Relaxed structures from a DFT study of the reaction N-Zr(NH2)2(NMe2)* + NH3 → N-Zr(NH2)3* + HNMe2 (co-reactant's ligand exchange; following N-H* + Zr(NMe2)4 → N-Zr(NMe2)3* + HNMe2 and then N-Zr(NMe2)3* + NH3 → N-Zr(NH2)(NMe2)2* + HNMe2 and then N-Zr(NH2)(NMe2)2* + NH3 → N-Zr(NH2)2(NMe2)* + HNMe2; the grafted Zr is bonded to one N, one NH and one NH2 of the surface) on β-Si3N4(0001) with 6.0 NH2 and 6.0 NH per nm²

They can include metastable forms, forms that only their symmetry keeps from distorting, and reference structures, such as a clean host or a free molecule. Many lattices were held, and may come from another functional. Learned potentials proposed many of the starting structures, and made any amorphous part.

A slab (2 C, 57 H, 73 N, 45 Si and 1 Zr atoms), relaxed in r2SCAN+rVV10 with the first 60 atoms held:
178
Lattice="13.1581 0 0 -6.5791 11.3953 0 0 0 27.5" pbc="T T F"
H 10.907 0.976 6
H 6.859 1.361 6
H 1.971 1.461 6
H 4.328 4.775 6
H 0.28 5.159 6
H 8.55 5.26 6
H -2.251 8.573 6
H 6.859 8.958 6
H 1.971 9.058 6
H 4.546 1.866 6.36
H -0.657 2.727 6.36
H 9.268 3.005 6.359
H -2.033 5.664 6.36
H 5.922 6.525 6.36
H 2.69 6.803 6.359
H 4.546 9.463 6.36
H -0.657 10.323 6.36
H -3.89 10.602 6.359
N 8.772 0 7.197
Si 10.487 0.212 7.197
Si 7.731 1.378 7.197
Si 1.52 2.207 7.197
N -0.203 2.392 7.197
N 4.609 2.426 7.197
N 8.752 2.779 7.197
N 2.193 3.798 7.197
Si 3.908 4.011 7.197
Si 1.152 5.177 7.197
Si 8.099 6.006 7.197
N -1.97 6.225 7.197
N 6.376 6.19 7.197
N 2.173 6.577 7.197
N -4.386 7.597 7.197
Si -2.672 7.809 7.197
Si 7.731 8.975 7.197
Si 1.52 9.804 7.197
N -0.203 9.989 7.197
N 4.609 10.023 7.197
N -4.406 10.375 7.197
N 4.386 0 8.649
N 10.985 1.02 8.649
N 1.97 1.372 8.649
N 6.782 1.406 8.649
Si 5.059 1.591 8.649
Si -1.152 2.42 8.649
Si 9.251 3.586 8.649
N -2.193 3.798 8.649
N 4.406 4.818 8.649
N 0.203 5.205 8.649
N 8.549 5.171 8.649
Si -1.52 5.39 8.649
Si 5.427 6.218 8.649
Si 2.672 7.384 8.649
N 4.386 7.597 8.649
N -2.173 8.617 8.649
N 1.97 8.969 8.649
N 6.782 9.003 8.649
Si 5.059 9.188 8.649
Si -1.152 10.017 8.649
Si -3.908 11.183 8.649
N 8.772 0 10.13
Si 10.493 0.202 10.103
Si 7.738 1.39 10.1
Si 1.505 2.208 10.103
N -0.221 2.392 10.097
N 4.617 2.414 10.093
N 8.759 2.793 10.094
N 2.193 3.799 10.13
Si 3.912 3.999 10.1
Si 1.157 5.188 10.106
Si 8.086 6.006 10.102
N -1.962 6.209 10.097
N 6.362 6.191 10.094
N 2.183 6.588 10.091
N -4.386 7.597 10.131
Si -2.664 7.795 10.102
Si 7.738 8.987 10.102
Si 1.505 9.806 10.098
N -0.22 9.988 10.094
N 4.618 10.011 10.094
N -4.399 10.389 10.094
Si 2.672 7.399 11.546
N 1.953 8.971 11.549
N 4.382 -0.001 11.643
N 10.989 1.002 11.558
N 1.949 1.376 11.554
N 6.792 1.416 11.552
Si 5.073 1.584 11.551
Si -1.161 2.407 11.562
Si 9.245 3.601 11.557
N 4.415 4.804 11.554
N 0.219 5.221 11.562
N 8.527 5.174 11.558
Si -1.499 5.383 11.56
Si 5.419 6.21 11.554
N 4.39 7.6 11.644
N -2.169 8.597 11.557
N 6.795 9.017 11.556
Si 5.076 9.188 11.556
Si -1.168 10.005 11.553
Si -3.917 11.2 11.557
N -2.193 3.797 11.653
N -0.156 2.406 12.946
N 4.566 2.446 12.935
N 8.746 2.726 12.938
N -2.029 6.244 12.941
N 6.414 6.218 12.945
N 2.193 6.514 12.922
N -0.163 10.02 12.933
N 4.56 10.051 12.939
N -4.408 10.323 12.939
Si 10.476 0.229 13.024
Si 7.719 1.361 13.014
Si 1.54 2.202 13.026
Si 3.897 4.018 13.006
Si 1.146 5.16 13.041
Si 8.111 6.007 13.019
Si -2.686 7.822 13.018
Si 7.722 8.962 13.019
Si 1.532 9.811 13.001
N 2.198 3.792 13.167
N 8.767 7.596 13.183
N 2.189 11.393 13.174
H 4.119 1.81 13.598
H 9.513 2.657 13.61
H -2.478 5.611 13.606
H 2.943 6.499 13.609
H 6.086 6.914 13.618
H 4.161 9.417 13.631
H -3.655 10.286 13.627
H -0.496 10.705 13.613
H -0.507 3.043 13.661
N 10.866 1.136 14.429
N 6.718 1.284 14.422
N 2.126 1.402 14.429
N 8.676 5.173 14.426
H -0.551 5.809 14.416
N -2.243 8.723 14.428
N 2.053 8.942 14.414
N 6.716 8.888 14.426
H 6.028 2.015 14.538
H 8.378 4.213 14.543
N 4.357 4.86 14.466
H 5.35 5.068 14.509
N 0.241 5.168 14.485
H 1.653 8.009 14.451
H -1.258 8.922 14.545
H 1.847 0.457 14.642
H 11.795 1.468 14.64
H 6.067 9.652 14.565
H 2.313 1.976 15.245
H 4.091 4.258 15.246
H 10.353 0.904 15.268
H 7.217 1.102 15.283
H 8.588 5.698 15.287
H -2.644 8.357 15.282
H 7.22 8.674 15.277
H 1.859 9.46 15.264
H 3.135 6.056 15.791
H 0.052 1.765 16.245
H -1.958 5.294 16.326
H 2.071 7.196 16.296
Zr 0.709 4.48 16.41
N 2.419 6.265 16.499
N -0.289 2.652 16.6
N 2.519 3.526 16.988
H -1.084 2.465 17.2
H -2.044 6.837 17.201
H 3.412 3.925 17.253
C -1.775 5.77 17.3
H 2.452 2.618 17.434
H 2.896 6.318 17.394
N -0.4 5.596 17.717
H -2.482 5.316 18.015
C -0.124 6.184 19.002
H -0.319 7.27 19.007
H 0.923 6.027 19.279
H -0.744 5.743 19.799

A slab (2 C, 57 H, 73 N, 45 Si and 1 Zr atoms), relaxed in r2SCAN+rVV10 with the first 60 atoms held:
178
Lattice="13.1581 0 0 -6.5791 11.3953 0 0 0 27.5" pbc="T T F"
H 10.907 0.976 6
H 6.859 1.361 6
H 1.971 1.461 6
H 4.328 4.775 6
H 0.28 5.159 6
H 8.55 5.26 6
H -2.251 8.573 6
H 6.859 8.958 6
H 1.971 9.058 6
H 4.546 1.866 6.36
H -0.657 2.727 6.36
H 9.268 3.005 6.359
H -2.033 5.664 6.36
H 5.922 6.525 6.36
H 2.69 6.803 6.359
H 4.546 9.463 6.36
H -0.657 10.323 6.36
H -3.89 10.602 6.359
N 8.772 0 7.197
Si 10.487 0.212 7.197
Si 7.731 1.378 7.197
Si 1.52 2.207 7.197
N -0.203 2.392 7.197
N 4.609 2.426 7.197
N 8.752 2.779 7.197
N 2.193 3.798 7.197
Si 3.908 4.011 7.197
Si 1.152 5.177 7.197
Si 8.099 6.006 7.197
N -1.97 6.225 7.197
N 6.376 6.19 7.197
N 2.173 6.577 7.197
N -4.386 7.597 7.197
Si -2.672 7.809 7.197
Si 7.731 8.975 7.197
Si 1.52 9.804 7.197
N -0.203 9.989 7.197
N 4.609 10.023 7.197
N -4.406 10.375 7.197
N 4.386 0 8.649
N 10.985 1.02 8.649
N 1.97 1.372 8.649
N 6.782 1.406 8.649
Si 5.059 1.591 8.649
Si -1.152 2.42 8.649
Si 9.251 3.586 8.649
N -2.193 3.798 8.649
N 4.406 4.818 8.649
N 0.203 5.205 8.649
N 8.549 5.171 8.649
Si -1.52 5.39 8.649
Si 5.427 6.218 8.649
Si 2.672 7.384 8.649
N 4.386 7.597 8.649
N -2.173 8.617 8.649
N 1.97 8.969 8.649
N 6.782 9.003 8.649
Si 5.059 9.188 8.649
Si -1.152 10.017 8.649
Si -3.908 11.183 8.649
Si 10.491 0.196 10.097
Si 7.74 1.386 10.099
Si 1.509 2.211 10.101
N -0.219 2.387 10.09
N 4.615 2.412 10.096
N 8.758 2.793 10.096
N 2.192 3.8 10.113
Si 3.91 4.001 10.099
Si 1.157 5.19 10.107
Si 8.085 6.011 10.099
N -1.964 6.212 10.095
N 6.363 6.196 10.093
N 2.181 6.592 10.096
N -4.386 7.6 10.132
Si -2.665 7.798 10.102
Si 7.738 8.991 10.104
Si 1.505 9.801 10.103
N -0.22 9.99 10.096
N 4.619 10.009 10.095
N -4.399 10.393 10.101
N 2.193 11.392 10.129
Si 5.078 1.585 11.55
Si -1.173 2.409 11.54
N 4.42 4.801 11.543
N 10.978 1.004 11.552
N 1.954 1.382 11.561
N 6.799 1.409 11.553
Si 9.245 3.609 11.551
N -2.196 3.803 11.649
N 0.218 5.221 11.558
N 8.532 5.181 11.556
Si -1.494 5.39 11.557
Si 5.417 6.205 11.554
Si 2.661 7.393 11.565
N 4.383 7.593 11.648
N -2.17 8.603 11.557
N 1.951 8.973 11.558
N 6.795 9.023 11.56
Si 5.073 9.177 11.554
Si -1.165 10.007 11.556
Si -3.917 11.205 11.565
N 4.384 0.001 11.655
N -0.179 2.406 12.921
N 4.597 2.47 12.928
N 8.75 2.729 12.937
N 6.422 6.219 12.937
N -2.025 6.253 12.937
N -0.159 10.017 12.938
N 4.553 10.039 12.934
Si 10.469 0.215 13.003
Si 7.723 1.362 13.014
Si 1.518 2.247 13.003
Si 3.909 4.038 13.014
Si 8.115 6.025 13.01
N 2.158 6.533 12.951
Si -2.68 7.832 13.022
Si 7.72 8.976 13.028
Si 1.533 9.8 13.022
N -4.422 10.353 12.96
N 2.216 3.803 13.088
Si 1.14 5.154 13.051
N 8.767 -0.001 13.183
N -4.386 7.613 13.181
H 9.5 2.69 13.624
H -0.494 3.13 13.572
H -2.475 5.624 13.601
H 2.918 6.472 13.632
H 6.073 6.888 13.625
H 4.119 9.407 13.609
H -0.523 10.66 13.639
H 4.462 1.854 13.72
H -3.682 10.32 13.661
N 10.951 1.066 14.45
N 6.74 1.329 14.447
N 4.307 4.914 14.43
N 8.673 5.189 14.434
N -2.235 8.727 14.435
N 6.715 8.888 14.431
N 2.097 8.978 14.43
H 11.958 1.189 14.526
H 8.319 4.243 14.531
N 0.239 4.973 14.478
H -0.566 5.594 14.512
H 1.821 8.012 14.549
N 1.753 1.616 14.606
H 5.271 5.14 14.622
H -1.244 8.871 14.58
H 6.025 9.617 14.554
H 6.235 2.18 14.661
H 1.378 0.691 14.785
H 2.682 1.665 15.004
H 10.614 0.565 15.267
H 7.253 1.015 15.262
H 3.779 4.639 15.263
H 8.477 5.721 15.276
H -2.669 8.377 15.281
H 7.21 8.7 15.292
H 2.015 9.495 15.295
H 10.977 2.857 15.48
H -2.379 4.473 15.592
N -1.889 3.685 16.011
H 0.462 6.914 16.174
Zr 0.595 3.816 16.271
H 3.271 2.862 16.683
N 2.641 3.65 16.789
H 10.917 3.582 16.958
H 12.229 1.598 17.338
N -0.059 2.118 17.338
C 0.42 6.777 17.257
H 3.011 4.218 17.545
N 0.332 5.371 17.591
H -0.45 7.336 17.645
H 1.318 7.246 17.696
H 0.619 1.566 17.853
C 0.243 5.185 19.024
H 0.151 4.124 19.267
H -0.63 5.713 19.445
H 1.133 5.583 19.542

A slab (50 H, 72 N, 45 Si and 1 Zr atoms), relaxed in r2SCAN+rVV10 with the first 60 atoms held:
168
Lattice="13.1581 0 0 -6.5791 11.3953 0 0 0 27.5" pbc="T T F"
H 10.907 0.976 6
H 6.859 1.361 6
H 1.971 1.461 6
H 4.328 4.775 6
H 0.28 5.159 6
H 8.55 5.26 6
H -2.251 8.573 6
H 6.859 8.958 6
H 1.971 9.058 6
H 4.546 1.866 6.36
H -0.657 2.727 6.36
H 9.268 3.005 6.359
H -2.033 5.664 6.36
H 5.922 6.525 6.36
H 2.69 6.803 6.359
H 4.546 9.463 6.36
H -0.657 10.323 6.36
H -3.89 10.602 6.359
N 8.772 0 7.197
Si 10.487 0.212 7.197
Si 7.731 1.378 7.197
Si 1.52 2.207 7.197
N -0.203 2.392 7.197
N 4.609 2.426 7.197
N 8.752 2.779 7.197
N 2.193 3.798 7.197
Si 3.908 4.011 7.197
Si 1.152 5.177 7.197
Si 8.099 6.006 7.197
N -1.97 6.225 7.197
N 6.376 6.19 7.197
N 2.173 6.577 7.197
N -4.386 7.597 7.197
Si -2.672 7.809 7.197
Si 7.731 8.975 7.197
Si 1.52 9.804 7.197
N -0.203 9.989 7.197
N 4.609 10.023 7.197
N -4.406 10.375 7.197
N 4.386 0 8.649
N 10.985 1.02 8.649
N 1.97 1.372 8.649
N 6.782 1.406 8.649
Si 5.059 1.591 8.649
Si -1.152 2.42 8.649
Si 9.251 3.586 8.649
N -2.193 3.798 8.649
N 4.406 4.818 8.649
N 0.203 5.205 8.649
N 8.549 5.171 8.649
Si -1.52 5.39 8.649
Si 5.427 6.218 8.649
Si 2.672 7.384 8.649
N 4.386 7.597 8.649
N -2.173 8.617 8.649
N 1.97 8.969 8.649
N 6.782 9.003 8.649
Si 5.059 9.188 8.649
Si -1.152 10.017 8.649
Si -3.908 11.183 8.649
N 8.772 -0.001 10.126
Si 10.491 0.199 10.101
Si 7.74 1.389 10.1
Si 1.507 2.213 10.09
N -0.218 2.387 10.092
N 4.613 2.415 10.097
N 8.758 2.794 10.095
N 2.192 3.801 10.139
Si 3.912 4.004 10.103
Si 1.157 5.194 10.109
Si 8.085 6.008 10.101
N -1.958 6.21 10.099
N 6.359 6.19 10.092
N 2.181 6.593 10.096
N -4.386 7.598 10.129
Si -2.664 7.794 10.102
Si 7.737 8.988 10.103
Si 1.508 9.804 10.102
N -0.217 9.987 10.093
N 4.619 10.012 10.095
N -4.398 10.389 10.095
N 1.975 1.38 11.536
Si 5.076 1.582 11.549
Si -1.17 2.403 11.547
N 10.98 1.004 11.554
N 6.795 1.407 11.553
Si 9.246 3.608 11.555
N 4.397 4.814 11.552
N 0.223 5.21 11.564
N 8.538 5.182 11.554
Si -1.494 5.386 11.565
Si 5.415 6.215 11.553
Si 2.667 7.4 11.561
N 4.387 7.606 11.65
N -2.169 8.599 11.555
N 1.952 8.975 11.556
N 6.798 9.029 11.559
Si 5.077 9.193 11.56
Si -1.159 9.999 11.552
Si -3.904 11.193 11.553
N -2.187 11.389 11.645
N -2.191 3.798 11.652
N -0.154 2.387 12.919
N 4.565 2.462 12.919
N 8.739 2.738 12.936
N 6.436 6.245 12.921
N -1.998 6.257 12.946
N 2.17 6.528 12.941
N -0.157 10.009 12.936
N 4.568 10.063 12.943
N -4.408 10.348 12.95
Si 10.476 0.239 13.029
Si 7.728 1.365 13.011
Si 1.539 2.218 12.968
Si 3.924 4.044 13.034
Si 8.127 6.022 13.014
Si -2.67 7.825 13.023
Si 7.728 8.973 13.023
Si 1.539 9.802 13.021
Si 1.122 5.183 13.062
N 2.205 3.797 13.231
N -4.376 7.613 13.179
N 2.186 11.394 13.174
H 9.504 2.676 13.612
H -0.516 3.037 13.618
H 2.908 6.496 13.647
H 6.098 6.928 13.601
H 4.149 9.428 13.624
H -3.652 10.29 13.634
H -0.538 10.633 13.644
H -2.383 5.629 13.652
H 4.711 1.937 13.772
N 10.843 1.15 14.436
N 4.4 4.925 14.419
H 5.371 5.208 14.45
N 8.684 5.192 14.421
N -2.235 8.734 14.433
N 6.727 8.898 14.426
N 2.098 8.98 14.429
N 6.74 1.354 14.451
N 1.851 1.491 14.538
H 8.392 4.233 14.549
N 0.296 4.992 14.524
H 1.796 8.03 14.599
H -1.245 8.864 14.595
H 6.036 9.624 14.56
H 1.363 0.606 14.652
H 2.833 1.311 14.723
H 11.753 1.475 14.738
H 6.392 2.257 14.754
H -0.462 5.62 14.759
H 7.21 0.91 15.231
H 10.256 0.96 15.235
H 4.112 4.445 15.279
H 8.62 5.719 15.282
H -2.692 8.402 15.274
H 7.199 8.659 15.287
H 2.127 9.525 15.28
Zr 1.257 3.592 15.85
N -0.188 2.259 16.528
H -0.073 1.255 16.595
H 3.699 2.269 16.564
N 3.22 3.162 16.568
H -0.899 2.543 17.191
H 0.729 5.944 17.186
H 3.624 3.718 17.313
N 1.042 4.995 17.348
H 1.254 4.885 18.332

A slab (50 H, 72 N, 45 Si and 1 Zr atoms), relaxed in r2SCAN+rVV10 with the first 60 atoms held:
168
Lattice="13.1581 0 0 -6.5791 11.3953 0 0 0 27.5" pbc="T T F"
H 10.907 0.976 6
H 6.859 1.361 6
H 1.971 1.461 6
H 4.328 4.775 6
H 0.28 5.159 6
H 8.55 5.26 6
H -2.251 8.573 6
H 6.859 8.958 6
H 1.971 9.058 6
H 4.546 1.866 6.36
H -0.657 2.727 6.36
H 9.268 3.005 6.359
H -2.033 5.664 6.36
H 5.922 6.525 6.36
H 2.69 6.803 6.359
H 4.546 9.463 6.36
H -0.657 10.323 6.36
H -3.89 10.602 6.359
N 8.772 0 7.197
Si 10.487 0.212 7.197
Si 7.731 1.378 7.197
Si 1.52 2.207 7.197
N -0.203 2.392 7.197
N 4.609 2.426 7.197
N 8.752 2.779 7.197
N 2.193 3.798 7.197
Si 3.908 4.011 7.197
Si 1.152 5.177 7.197
Si 8.099 6.006 7.197
N -1.97 6.225 7.197
N 6.376 6.19 7.197
N 2.173 6.577 7.197
N -4.386 7.597 7.197
Si -2.672 7.809 7.197
Si 7.731 8.975 7.197
Si 1.52 9.804 7.197
N -0.203 9.989 7.197
N 4.609 10.023 7.197
N -4.406 10.375 7.197
N 4.386 0 8.649
N 10.985 1.02 8.649
N 1.97 1.372 8.649
N 6.782 1.406 8.649
Si 5.059 1.591 8.649
Si -1.152 2.42 8.649
Si 9.251 3.586 8.649
N -2.193 3.798 8.649
N 4.406 4.818 8.649
N 0.203 5.205 8.649
N 8.549 5.171 8.649
Si -1.52 5.39 8.649
Si 5.427 6.218 8.649
Si 2.672 7.384 8.649
N 4.386 7.597 8.649
N -2.173 8.617 8.649
N 1.97 8.969 8.649
N 6.782 9.003 8.649
Si 5.059 9.188 8.649
Si -1.152 10.017 8.649
Si -3.908 11.183 8.649
N 8.772 -0.001 10.124
Si 10.491 0.199 10.101
Si 7.74 1.388 10.1
Si 1.507 2.213 10.09
N -0.218 2.386 10.092
N 4.613 2.415 10.097
N 8.758 2.794 10.095
N 2.191 3.801 10.137
Si 3.912 4.005 10.103
Si 1.157 5.194 10.109
Si 8.085 6.009 10.101
N -1.958 6.21 10.099
N 6.36 6.191 10.092
N 2.18 6.593 10.096
N -4.386 7.599 10.13
Si -2.664 7.794 10.103
Si 7.737 8.988 10.103
Si 1.508 9.803 10.101
N -0.217 9.987 10.093
N 4.619 10.011 10.095
N -4.398 10.389 10.095
N 1.974 1.38 11.536
Si 5.076 1.582 11.549
Si -1.17 2.402 11.546
N 10.979 1.004 11.553
N 6.795 1.407 11.553
Si 9.246 3.608 11.555
N 4.397 4.814 11.551
N 0.223 5.21 11.566
N 8.539 5.183 11.554
Si -1.494 5.386 11.566
Si 5.414 6.215 11.553
Si 2.666 7.4 11.561
N 4.386 7.605 11.65
N -2.169 8.6 11.555
N 1.952 8.975 11.556
N 6.798 9.029 11.559
Si 5.077 9.192 11.561
Si -1.16 9.999 11.552
Si -3.904 11.194 11.554
N -2.187 11.39 11.645
N -2.191 3.797 11.652
N -0.153 2.387 12.919
N 4.568 2.463 12.92
N 8.739 2.738 12.935
N 6.435 6.244 12.921
N -1.999 6.256 12.947
N 2.168 6.53 12.943
N -0.157 10.01 12.936
N 4.568 10.064 12.943
Si 10.475 0.239 13.028
Si 7.728 1.365 13.009
Si 1.54 2.22 12.968
Si 3.924 4.045 13.034
Si 8.127 6.022 13.014
Si -2.67 7.824 13.023
Si 7.728 8.973 13.023
Si 1.538 9.802 13.021
N -4.408 10.348 12.95
Si 1.125 5.181 13.063
N 2.207 3.797 13.222
N -4.377 7.613 13.179
N 2.185 11.394 13.172
H 9.505 2.674 13.61
H -0.517 3.041 13.613
H -2.391 5.628 13.649
H 2.912 6.495 13.643
H 6.095 6.922 13.604
H 4.152 9.429 13.626
H -3.653 10.29 13.634
H -0.539 10.633 13.644
H 4.717 1.938 13.772
N 10.839 1.151 14.433
N 4.394 4.93 14.418
N 8.685 5.191 14.421
N -2.233 8.733 14.433
N 6.728 8.899 14.427
N 2.098 8.979 14.428
N 6.741 1.356 14.451
N 1.85 1.495 14.539
H 8.397 4.231 14.547
N 0.297 4.989 14.527
H 5.366 5.203 14.467
H 1.799 8.027 14.591
H -1.242 8.862 14.591
H 6.044 9.63 14.566
H 1.365 0.608 14.65
H 2.832 1.316 14.726
H 11.751 1.468 14.739
H 6.404 2.264 14.753
H -0.463 5.617 14.755
H 7.211 0.91 15.23
H 10.254 0.955 15.233
H 4.073 4.48 15.282
H 8.622 5.717 15.282
H -2.684 8.392 15.275
H 7.203 8.658 15.287
H 2.114 9.521 15.282
Zr 1.208 3.577 15.87
N -0.204 2.197 16.527
H 3.727 2.373 16.537
H -0.074 1.194 16.576
N 3.18 3.225 16.59
H -0.929 2.459 17.184
H 0.585 5.893 17.239
H 3.543 3.774 17.361
N 0.869 4.933 17.388
H 0.983 4.78 18.382

A slab (50 H, 72 N, 45 Si and 1 Zr atoms), relaxed in r2SCAN+rVV10 with the first 60 atoms held:
168
Lattice="13.1581 0 0 -6.5791 11.3953 0 0 0 27.5" pbc="T T F"
H 10.907 0.976 6
H 6.859 1.361 6
H 1.971 1.461 6
H 4.328 4.775 6
H 0.28 5.159 6
H 8.55 5.26 6
H -2.251 8.573 6
H 6.859 8.958 6
H 1.971 9.058 6
H 4.546 1.866 6.36
H -0.657 2.727 6.36
H 9.268 3.005 6.359
H -2.033 5.664 6.36
H 5.922 6.525 6.36
H 2.69 6.803 6.359
H 4.546 9.463 6.36
H -0.657 10.323 6.36
H -3.89 10.602 6.359
N 8.772 0 7.197
Si 10.487 0.212 7.197
Si 7.731 1.378 7.197
Si 1.52 2.207 7.197
N -0.203 2.392 7.197
N 4.609 2.426 7.197
N 8.752 2.779 7.197
N 2.193 3.798 7.197
Si 3.908 4.011 7.197
Si 1.152 5.177 7.197
Si 8.099 6.006 7.197
N -1.97 6.225 7.197
N 6.376 6.19 7.197
N 2.173 6.577 7.197
N -4.386 7.597 7.197
Si -2.672 7.809 7.197
Si 7.731 8.975 7.197
Si 1.52 9.804 7.197
N -0.203 9.989 7.197
N 4.609 10.023 7.197
N -4.406 10.375 7.197
N 4.386 0 8.649
N 10.985 1.02 8.649
N 1.97 1.372 8.649
N 6.782 1.406 8.649
Si 5.059 1.591 8.649
Si -1.152 2.42 8.649
Si 9.251 3.586 8.649
N -2.193 3.798 8.649
N 4.406 4.818 8.649
N 0.203 5.205 8.649
N 8.549 5.171 8.649
Si -1.52 5.39 8.649
Si 5.427 6.218 8.649
Si 2.672 7.384 8.649
N 4.386 7.597 8.649
N -2.173 8.617 8.649
N 1.97 8.969 8.649
N 6.782 9.003 8.649
Si 5.059 9.188 8.649
Si -1.152 10.017 8.649
Si -3.908 11.183 8.649
N 8.773 0 10.128
Si 10.492 0.198 10.102
Si 7.74 1.389 10.101
Si 1.506 2.214 10.086
N -0.218 2.387 10.09
N 4.616 2.414 10.098
N 8.759 2.794 10.095
N 2.192 3.8 10.141
Si 3.914 4.003 10.105
Si 1.158 5.194 10.108
Si 8.083 6.008 10.101
N -1.957 6.212 10.097
N 6.357 6.186 10.095
N 2.18 6.593 10.096
N -4.387 7.598 10.129
Si -2.665 7.796 10.103
Si 7.737 8.987 10.103
Si 1.508 9.805 10.102
N -0.217 9.989 10.093
N 4.619 10.01 10.096
N -4.397 10.389 10.095
N 1.978 1.381 11.529
Si -1.172 2.406 11.543
N 10.983 1.004 11.555
N 6.798 1.41 11.557
Si 5.08 1.587 11.554
Si 9.247 3.608 11.555
N -2.191 3.8 11.648
N 4.392 4.808 11.558
N 0.222 5.209 11.56
N 8.541 5.182 11.553
Si -1.496 5.388 11.562
Si 5.413 6.207 11.559
Si 2.665 7.401 11.559
N -2.169 8.604 11.554
N 1.954 8.977 11.556
N 6.797 9.025 11.558
Si 5.076 9.188 11.561
Si -1.157 10.002 11.554
Si -3.901 11.192 11.552
N -2.185 11.394 11.649
N 4.385 7.601 11.653
N -0.153 2.401 12.913
N 4.573 2.472 12.924
N 8.745 2.737 12.937
N 6.441 6.235 12.921
N -1.997 6.262 12.94
N 2.159 6.53 12.94
N -0.153 10.013 12.936
N 4.568 10.06 12.942
N -4.412 10.346 12.945
Si 10.48 0.237 13.029
Si 7.73 1.368 13.018
Si 1.536 2.214 12.954
Si 8.132 6.02 13.015
Si -2.669 7.829 13.023
Si 7.727 8.971 13.022
Si 1.543 9.806 13.022
Si 3.925 4.049 13.052
Si 1.104 5.19 13.065
N 8.771 0.002 13.182
N -4.375 7.612 13.178
N 2.2 3.799 13.259
H 9.503 2.689 13.62
H -0.494 3.078 13.599
H 2.895 6.518 13.645
H 6.095 6.904 13.609
H 4.156 9.426 13.628
H -3.664 10.3 13.639
H -0.529 10.644 13.641
H -2.358 5.635 13.658
H 4.661 1.933 13.776
N 10.88 1.148 14.435
N 4.411 4.906 14.429
N 8.688 5.191 14.425
N -2.235 8.735 14.433
N 6.729 8.893 14.428
N 2.1 8.975 14.427
N 6.741 1.342 14.451
N 1.831 1.481 14.517
N 0.273 4.981 14.52
H 5.367 5.203 14.536
H 8.375 4.239 14.56
H 1.788 8.026 14.578
H -1.245 8.871 14.595
H 6.051 9.629 14.573
H 1.289 0.636 14.673
H 2.798 1.279 14.747
H 11.824 1.413 14.682
H 6.337 2.223 14.749
H -0.435 5.655 14.782
H 7.209 0.912 15.239
H 10.355 0.904 15.264
H 3.823 5.05 15.252
H 8.623 5.726 15.281
H -2.688 8.399 15.274
H 7.21 8.655 15.284
H 2.103 9.51 15.285
Zr 1.45 3.603 15.751
H -1.2 3.278 16.439
H 1.859 6.222 16.548
N -0.285 2.883 16.622
N 2.288 5.311 16.658
N 2.994 2.663 16.863
H 3.153 1.665 16.958
H -0.327 2.344 17.479
H 3.659 3.122 17.476
H 2.844 5.323 17.506
